First-principles data

Mn<sub>2</sub>CoAl<sub>2</sub>B<sub>2</sub> (space group Cmmm, #65), (100) surface plane, 7.1 Å film; r2SCAN; workfunction: 4.37 eV
Rh<sub>2</sub>Co<sub>3</sub> (space group P-6m2, #187), Ru<sub>Rh</sub> defect (next to 6 Co and 6 Rh), 8.33% Ru; PBEsol; a-axis length: 2.587 Å; lattice constant c: 20.38 Å; average of the 12 shortest interatomic distances from the doping site: 2.564 Å; per-atom volume change ΔV/V<sub>0</sub>: -0.397 %
Pb<sub>4</sub>CdSTe<sub>4</sub> (space group P-1, #2); r2SCAN; a-axis length: 4.478 Å; b: 4.479 Å; lattice constant c: 18.43 Å
Fe<sub>2</sub>Co<sub>3</sub> (space group R-3m, #166); r2SCAN; V/N: 11.3 Å3/atom